amorphous HfO2 with 6.7 F per nm², reaction F* + MoO2Cl2 → MoO2FCl2* (bound by one of its O in the place of that F), 1.19 nm² cell | rev-vdW-DF2//r²SCAN+rVV10 (remark: r2SCAN+rVV10 missed its lab check on barriers; a lower path may exist; one patch of a glass that a learned potential made; the slab has a lower form) | transition-state energy referenced to the reactants at infinite separation 0.00 eV
bare Ru(0001), reaction Ru(EtCp)(dmpd) → C14H19Ru* + H* (by C-H scission; Ru(EtCp)(dmpd) = (2,4-dimethylpentadienyl)(ethylcyclopentadienyl)ruthenium) at a full inhibitor layer of ethanol (bound by EtOH → C2H5O* + ½ H2; 5.7 per nm²), less one molecule per cell,, 1.57 nm² cell | r²SCAN+rVV10 (remark: not checked against measurements; the inhibitors move aside, over an unknown barrier) | transition-state energy referenced to the reactants at infinite separation 0.71 eV | energy barrier with respect to the adsorbed state 1.36 eV | change in transition-state energy on inhibition, inhibited minus uninhibited, most favourable site on each surface 2.36 eV | reaction energy from the separated reactants to the adsorbed products -0.21 eV